At the LAK on r²SCAN geometries level, a Zn atom (bonded to 4 O; 3.12 Å from the defect) at an O vacancy holding one H (charge -1; as H on metal; the missing O was bonded to 3 In and 1 Zn; nearest metals In at 2.0 Å, In at 2.1 Å, Zn at 2.4 Å, Zn at 3.2 Å and Zn at 3.2 Å) in amorphous 2:1:3 indium-gallium-zinc oxide (remark: such values missed their lab check; a learned potential made the glass; it may ionize in a larger cell; metals trap two of the electrons, and in HSE06 such forms are almost never as stable as charge +1; includes a lasting rearrangement of the glass) shows a nuclear quadrupole coupling constant C_Q of ⁶⁷Zn of 13.4 MHz.
At the G0W0@ωB97X-D3(BJ)//ωB97X-D3(BJ) level, gaseous HfH(NMe2)2 (name: bis(dimethylamido)hydridohafnium) (remark: not checked against measurements) shows a binding energy of occupied level 1 counted down from the HOMO, degenerate levels counted once of 5.9 eV, a binding energy of occupied level 2 counted down from the HOMO, degenerate levels counted once of 8.5 eV, a binding energy of occupied level 3 counted down from the HOMO, degenerate levels counted once of 8.8 eV, a binding energy of occupied level 4 counted down from the HOMO, degenerate levels counted once of 9.9 eV, a binding energy of occupied level 5 counted down from the HOMO, degenerate levels counted once of 11.3 eV and a binding energy of occupied level 6 counted down from the HOMO, degenerate levels counted once of 11.5 eV.
According to LAK on r²SCAN geometries, the nearest metal to an H on metal at interstitial H (charge -1) in InGaZnO4 quenched into the amorphous state at 3 K ps⁻¹ (remark: such values missed their lab check, which had only other elements; a learned potential made the glass; most sites include a lasting rearrangement of the glass; most sites probably have a lower form) has a mean absolute ¹¹⁵In NQCC (C_Q) for 8 sites occupied by In of 291 MHz, a minimum magnitude of the ¹¹⁵In quadrupolar coupling constant C_Q over 8 In sites of 102 MHz, a max. absolute ¹¹⁵In QCC (C_Q, 8 In sites) of 459 MHz, a variability (1 SD) in the magnitude of the ¹¹⁵In QCC (C_Q) across 8 In-occupied sites of 126 MHz, an average of abs(C_Q) for indium-115 over the 3 sites where it is bound to 4 O and 1 H of 270 MHz and an average of abs(C_Q) for indium-115 over the 4 sites where it is bound to 5 O and 1 H of 263 MHz.
At the HSE06 hybrid DFT level, Mg on Ge's site in α-quartz GeO2 [P3121] (charge -1, spin 1/2, about C2 symmetry, nucleus: Ge with 4 O at 1.74 to 1.76 Å, 1.74 Å from the atom with the most spin, mean of 2 alike) (remark: the isotropic part lacks core polarization) shows a smallest-magnitude principal value of the ⁷³Ge hyperfine tensor of 14.8 MHz, a germanium-73 hyperfine tensor eigenvalue with the middle absolute value of 15.3 MHz and a principal component of A(⁷³Ge) with the largest absolute value of 15.6 MHz.
At the r2SCAN meta-GGA level, a defect pair of a vacancy on the arsenic sublattice and a zinc-for-gallium substitution in CuAu-I ordered InGaAs2 [P-4m2] (In and Ga in alternate (001) planes (the real alloy is mostly random), charge +2, atom: Zn with 3 As at 2.39 to 2.40 Å, part of the defect) shows a QTAIM atomic charge of Zn in the ground state of 0.54 e.
According to LAK on r²SCAN geometries, a Zn atom (bonded to 4 O; 3.32 Å from the defect) at an O vacancy holding one H (charge +1; as H on metal; the missing O was bonded to 1 Ga and 2 Zn; nearest metals Zn at 1.8 Å, Ga at 1.8 Å, Ga at 2.8 Å, Zn at 2.9 Å and Zn at 3.4 Å) in amorphous In-Ga-Zn oxide (In:Ga:Zn = 1:3:6) (remark: such values missed their lab check; a learned potential made the glass) has a nuclear quadrupole coupling constant C_Q of ⁶⁷Zn of 18.2 MHz.
At the HSE06 hybrid DFT level, a vanadium-for-yttrium substitution in cubic Y2O3 (Y site surrounded by 6 O atoms averaging 2.28 Å away, m_tot(q = +2) = 0 μB, m_tot(q = +1) = 1 μB) (remark: such energies were too low in their lab check) shows a vertical emission energy for radiative capture of an electron by the defect in charge state +2 of 2.24 eV and an E_abs for electron photoemission to the conduction band from q = +1 (vertical) of 4.96 eV.
According to r²SCAN+rVV10, the band of the twist of CH2 bonded to C and N (mixed with the rock of CH3 bonded to C; 4 modes per cell) at the reacting site after the step Hf(NEtMe)4 → Hf(NEtMe)3* + NEtMe* on clean p(2×2)-reconstructed Ge(100) surface with asymmetric dimers (cell area 1.3 nm²) (remark: not checked against measurements; the product may have lower forms) has an IR band intensity per simulation cell (electric field along the surface normal) of 2.0 km/mol.
At the GGA-PBEsol level, a perfect crystal of fcc Cu (T = 0 K, pulled ⊥ (-1-15), fixed transverse lattice, no shear, minimal cell (no slip possible), σ > 0 in tension) shows a normal stress σn (ε = 18%) of 22.4 GPa, a normal stress σn (ε = 21%) of 23.8 GPa, a normal stress σn (ε = 24%) of 24.7 GPa, a normal stress σn (ε = 27%) of 25.2 GPa, a normal stress σn (ε = 30%) of 25.5 GPa and a normal stress σn (ε = 33%) of 25.6 GPa.
According to HSE06 hybrid DFT, a defect pair of a silicon-for-hafnium substitution and a magnesium-for-hafnium substitution in m-HfO2 (ground-state structure at each charge state q) (remark: not checked against measurements) has a relaxation volume ΔV_rel of the -2 charge state, Fermi energy at the valence band edge of 0.9 Å³, a V_rel (q = -2, EF = CBM) of 0.8 Å³, a slope of defect formation energy vs. (001) biaxial tensile strain, charge state -2, Fermi level at VBM of 120 meV/% and a strain sensitivity of the charged-state formation energy at the VBM, q = -2, uniaxial tensile stress along [100], signed per unit tensile strain of -11 meV/%.
At the ωB97M-V/SMD//B3LYP-D4 level, the aqueous oxidation of the Ge-H bond of GeH3-H by peracetic acid with HF (3 additional explicit water molecules, 1 M preassociated etchant, single-step oxidation) (remark: this method missed its lab check; the change with temperature is unreliable; B3LYP-D4 and ωB97M-V disagree, so the saddle may be misplaced; probably too high, as this functional overestimates saddles with a long O-O bond; ωB97M-V's barriers for Ge and SiGe are far above those from measured etch rates) shows a ΔG‡(80 °C, largest rise from reactants or any earlier minimum) of 143.9 kJ mol⁻¹ and a decadic logarithm of the Eyring–Polanyi rate per bond in s⁻¹ at 80 °C with the pre-formed etchant complex at 1 mol dm⁻³ of -8.4.
At the r²SCAN molecular dynamics level, the recoil ejection of Br from the surface of initially clean Al(110) with 2.2 Br atoms added per nm² (kick along the outward normal to the Br atom, which has 1 Br-Al bond to the surface and is outermost, 0.90 nm² cell at 0 K, one trajectory after a recoil of 3.346 eV, the departing fragment being the kicked atoms with any ligands that hung on them, less any that have broken away) shows an E_kin,n of the outgoing fragment at 290.59 fs of 0.09 eV.
According to r2SCAN meta-GGA, an O atom (bonded to 3 In and 1 Ga at 1.95 to 2.20 Å) in amorphous 10:1:1 indium-gallium-zinc oxide (pristine, quenched model 6) (remark: such values missed their lab check; a learned potential made the glass) has a C_Q(¹⁷O) of 3.47 MHz and a quadrupolar asymmetry parameter ηQ of 0.53.
At the LAK ΔSCF on r²SCAN geometries level, an In atom (neighbours O at 2.09, 2.11, 2.12, 2.16, 2.19 and 2.29 Å; nearest metal Zn at 3.25 Å; 2.58 Å from the defect) at interstitial H (charge +1; as a hydroxyl; nearest metals In at 2.6 Å, In at 2.6 Å, In at 2.6 Å, Ga at 2.7 Å and In at 2.8 Å) in amorphous In-Ga-Zn oxide (In:Ga:Zn = 3:1:1) (remark: not checked against measurements; a learned potential made the glass; includes a lasting rearrangement of the glass; without the cell's charged background, about 0.2 eV higher per unit of positive charge) shows an In 3d XPS binding energy shift vs. the mean over In atoms in the defect-free film of 0.04 eV.
At the DD-PBE0 level, Cl on O's site in amorphous Ga2O3 (at an O site originally bonded to Ga at 1.79 Å, Ga at 1.86 Å, Ga at 1.98 Å) (remark: a learned potential made the glass; not checked against measurements; one site in one model; one of its charges may have a lower form; the ion has left its site, so it's more like an interstitial near a neutral vacancy; includes a lasting rearrangement of the glass) shows a (+/-) level's depth below the conduction band minimum of 0.78 eV.
According to RPBE//rev-vdW-DF2, iPr-amd adsorbed on Al-terminated Ni2Al3(10-11) (iPr-amd: N,N'-diisopropylacetamidinate) (remark: the same calculation in rev-vdW-DF2 missed its lab check) has a ΔE_form with CH4, NH3 and H2 gases as the energy reference of 7.21 eV.
At the r2SCAN meta-GGA level, an O atom (bonded to 3 Ga; to 2 Ga and 1 Zn without the defect; 1.63 Å from the defect) at an O vacancy (charge +2; the missing O was bonded to 3 Ga; nearest metals Ga at 1.9 Å, Ga at 2.2 Å, Ga at 2.3 Å, Ga at 3.0 Å and Ga at 3.5 Å) in amorphous Ga-Zn mixed oxide with a molar Ga-to-Zn ratio of 5:1 (remark: not checked against measurements; a learned potential made the glass; without the cell's charged background, about 0.2 eV higher per unit of positive charge; with the core hole its sign may differ) shows an initial-state O 1s core-level binding energy shift relative to the O average in the defect-free film of 0.18 eV and a defect-induced initial-state shift in the O 1s binding energy of the same atom of 0.23 eV.
At the r2SCAN meta-GGA level, sodium and aluminum co-doped ZnO, hexagonal BN-like polymorph with planarity enforced, 8.33% and 8.33% of cation sites respectively (zero pressure, one Zn40Na4Al4O48 SQS) (remark: not checked against measurements) shows a lattice parameter a of 3.445 Å and a c-axis lattice constant of 4.391 Å.
According to HSE06 ΔSCF, an Al atom (bonded to 1 Ga at 2.41 Å and 3 As at 2.46 Å; bonded to the added Ga; 3.5 Å into the Al0.25Ga0.75As from the interface) at Ga on As's site (charge -1; spin moment 1 μB; 4.9 Å into the Al0.25Ga0.75As from the interface) in a stack of epitaxial Al0.25Ga0.75As constrained to the in-plane lattice of its GaAs(001) substrate (remark: atoms' shifts narrowly missed their lab check; one small model of the interface; the alloy is an ordered stand-in; the mean of any spin-split line; not converged with the cell's size; the frozen core made Al's shifts 12% off in test molecules) has an Al 2p chemical shift relative to the same atom in the absence of the defect of -1.07 eV.
According to PBEsol on HSE06 geometries, a defect pair of an oxygen-for-carbon substitution and carbon on the silicon site in β-SiC (3C polytype, charge +1, spin 1/2, about C3v symmetry, nucleus: C with 4 Si at 1.88 to 1.89 Å, 4.4 Å from the atom with the most spin, mean of 3 alike) has a ¹³C Fermi contact term a of 24.4 MHz, a dipolar part of the ¹³C hyperfine interaction, (A∥ − A_iso)/2 of 0.69 MHz and an integrated spin magnetization in the atom's Voronoi volume of 0.011 electrons.
At the ωB97M-V/SMD//B3LYP-D4 level, F⁻-mediated splitting of Si(OSiH3)F2-OSiH3 (SiO2 model cluster) at its Si–O bond under aqueous conditions (with 6 extra explicit water molecules and 1 M etchant, via an associative route) (remark: this method missed its lab check; the change with temperature is unreliable) shows a ΔG‡(80 °C, largest rise from reactants or any earlier minimum) of 48.4 kJ mol⁻¹ and a log10 of the Eyring rate constant per bond (s⁻¹) at 80 °C and 1 M etchant of 5.7.
According to HISS, an interstitial O2 in amorphous InGaZnO_x (In:Ga:Zn = 1:2:1) (remark: a learned potential made the glass; not checked against measurements; it may sooner change its charge at most sites; a lower hop is often missed; one hop doesn't show how mobile it is; the sites that gave a value needn't be typical) has a σ of the lowest single-hop migration energy Em of O2 over void-adjacent sites (q = 0) of 1.12 eV.
According to PBEsol on HSE06 geometries, a defect pair of a boron-for-silicon substitution and an aluminum-for-silicon substitution in β-Si3N4 (charge -1, spin 1/2, about Cs symmetry, nucleus: Si with 4 N at 1.73 to 1.74 Å, 3.39 Å from the atom with the most spin, mean of 2 alike) has an integrated spin magnetization in the atom's Voronoi volume of 0.001 electrons.
At the r²SCAN+rVV10//rev-vdW-DF2 level, AlH2 adsorbed on Ta-precovered (17.9 nm⁻²) Al-terminated Al3Ta(110) (surface cell area 1.4 nm²) (remark: the same calculation in rev-vdW-DF2 missed its lab check on clean surfaces; an adsorbed state may be short-lived) shows a formation energy relative to Al(s) and H2(g) of -2.53 eV and a ΔE_ads relative to the clean surface (positive = weaker adsorption) of -2.35 eV.
At the GGA-PBEsol level, Nb→Rh substitution (Nb in place of Rh) at the Σ3 (111)[1-10] symmetric tilt GB in CsCl-structure RhAl (one solute per 0.61 nm² of boundary area) (remark: not checked against measurements; the fracture surfaces are metastable) shows a free-surface minus interface segregation energy per solute atom (Rice-Wang, negative = embrittling), with the solute at its as-cleaved surface site of 0.61 eV.
According to rev-vdW-DF2//r²SCAN+rVV10, the etch reaction NiF2(s) + 2 HNMe2(g) → Ni(NMe2)2(g) + 2 HF(g) of bulk crystalline NiF2 [P42/mnm] (remark: only r2SCAN+rVV10 has a lab check's verdict; its electronic state is in doubt) has a net reaction energy per atom removed of 2.35 eV.
At the RPBE level, substitutional Mn on Si sites at the (101) twin boundary of C54-TiSi2 (1 solute atom per 0.80 nm², axes chosen with a < b < c) (remark: not checked against measurements) shows a solute-induced change in the work of separation per solute atom in the Rice-Wang model, lowest-energy site on either fracture surface (negative = embrittling) of -0.48 eV.
At the one-shot HSE06 on r²SCAN+rVV10 orbitals and geometries level, a free-standing (001) film of 6 cation layers cut from polar orthorhombic (Pca21) ZrO2 (polar axis c, 1×2 cell, with 2 × (OH⁻ added on the positive face and H⁺ added on the negative face), doped with 2 Y for Zr and 1 O vacancy per 53 Å² cell, dopants in the middle layers) (remark: not checked against measurements; the doped film is only metastable; sensitive to the arrangement of H; the k-mesh can miss a band edge) shows an ionisation energy of the positively polarised face of 7.33 eV, an ionisation energy I of the surface with negative bound charge of 7.81 eV, an electron affinity of the positive polar surface of 2.14 eV, an EA of the negatively polarized surface of 2.62 eV and a computed electronic band gap (counting any surface states) of 5.19 eV.
According to G0W0@ωB97X-D3(BJ)//ωB97X-D3(BJ), gaseous SiH3(NEt2) (name: (diethylamino)silane) has a binding energy of occupied level 1 counted down from the HOMO, degenerate levels counted once of 8.6 eV, a binding energy of occupied level 2 counted down from the HOMO, degenerate levels counted once of 11.9 eV, a binding energy of occupied level 3 counted down from the HOMO, degenerate levels counted once of 12.2 eV, a binding energy of occupied level 4 counted down from the HOMO, degenerate levels counted once of 12.5 eV, a binding energy of occupied level 5 counted down from the HOMO, degenerate levels counted once of 12.9 eV and a binding energy of occupied level 6 counted down from the HOMO, degenerate levels counted once of 13.5 eV.
According to ωB97X-D3(BJ), the gas-phase abstraction Sn(CH3)4 + Br → Sn(CH2)(CH3)3 + HBr has a change in entropy from reactants to products at 298 K and 1 bar of 57.9 J/(mol K) and a ΔZPE_rxn of -20.3 kJ mol⁻¹.
At the RPBE on rescaled r²SCAN geometries level, cleavage along the (111) plane of cubic IrAl [Pm-3m] (cleavage between adjacent Al and Ir planes spaced 0.86 Å apart) (remark: not checked against measurements; may be of another magnetic state) shows a relaxed cleavage energy (sum over both faces, 1×1 cell) of 4.18 J/m², an unrelaxed work of separation (both surfaces combined) of 4.69 J/m² and a critical stress σc for rigid cleavage, estimated at the r²SCAN peak-stress opening of 29.1 GPa.
According to rev-vdW-DF2, SiH3Cl* → SiH2Cl* + H* on Si-terminated PtSi(011) (b < a < c) with 15.8 Si nm⁻² preadsorbed (surface cell area 1.58 nm²) (remark: not checked against measurements; the surface itself rearranges; the layer rearranges into a lower form than its reference; an adsorbed state may be short-lived; the search may have missed a lower arrangement of the layer) has a ΔE_rxn (species adsorbed separately) of -1.21 eV.